Simulation summary

orthorhombic MgZn$_{5}$S$_{6}$ (C222, no. 21), uniaxial strain ∥ [001]: -3%, transverse dimensions constant | r²SCAN | onset of strong absorption (10 per μm) 4.367 eV | reflectance at 589 nm 17.16 % | refractive index at 589 nm 2.414 | extinction coefficient at 589 nm 0.000 | refractive index at 193 nm 3.197 | extinction coefficient at 193 nm 2.071
Ge2SiN4 (I-42d), -2% uniaxial strain along [001] | GW (G₀W₀@r2SCAN) | onset of strong absorption (10 per μm) 6.117 eV | reflectance at 589 nm 12.81 % | refractive index at 589 nm 2.115 | extinction coefficient at 589 nm 0.000 | refractive index at 193 nm 2.570 | extinction coefficient at 193 nm 0.194
orthorhombic Cu$_{2}$CdSiTe$_{4}$ (Ama2, no. 40) | mBJ | onset of strong absorption (10 per μm) 1.511 eV | reflectance at 589 nm 28.62 % | refractive index at 589 nm 3.128 | extinction coefficient at 589 nm 0.698 | refractive index at 193 nm 1.773 | extinction coefficient at 193 nm 2.130
trigonal Ba$_{3}$As$_{2}$S$_{8}$ (P-3m1, no. 164), biaxially strained by -1.5% in the (0001) plane | PBEsol | onset of strong absorption (10 per μm) 2.826 eV | reflectance at 589 nm 23.50 % | refractive index at 589 nm 2.864 | extinction coefficient at 589 nm 0.210 | refractive index at 193 nm 2.144 | extinction coefficient at 193 nm 2.237
monoclinic CdBe$_{2}$S$_{3}$ (Cc, no. 9), in the unit cell of MgBe$_{2}$S$_{3}$ | PBEsol | onset of strong absorption (10 per μm) 3.760 eV | reflectance at 589 nm 20.43 % | refractive index at 589 nm 2.650 | extinction coefficient at 589 nm 0.000 | refractive index at 193 nm 3.013 | extinction coefficient at 193 nm 2.157
orthorhombic RbScGaF$_{7}$ (Amm2, no. 38) | r²SCAN | onset of strong absorption (10 per μm) 7.296 eV | reflectance at 589 nm 4.401 % | refractive index at 589 nm 1.531 | extinction coefficient at 589 nm 0.000 | refractive index at 193 nm 1.762 | extinction coefficient at 193 nm 0.047
monoclinic BaSn$_{2}$O$_{3}$ (C2/c, no. 15), at 2 GPa | GW (G₀W₀@HSE06) | onset of strong absorption (10 per μm) 2.932 eV | reflectance at 589 nm 17.35 % | refractive index at 589 nm 2.428 | extinction coefficient at 589 nm 0.000 | refractive index at 193 nm 1.909 | extinction coefficient at 193 nm 1.020
monoclinic Sn$_{2}$BiInSe$_{2}$S$_{3}$ (Cm, no. 8) | PBEsol | onset of strong absorption (10 per μm) 0.821 eV | reflectance at 589 nm 48.51 % | refractive index at 589 nm 3.969 | extinction coefficient at 589 nm 2.479 | refractive index at 193 nm 1.213 | extinction coefficient at 193 nm 1.638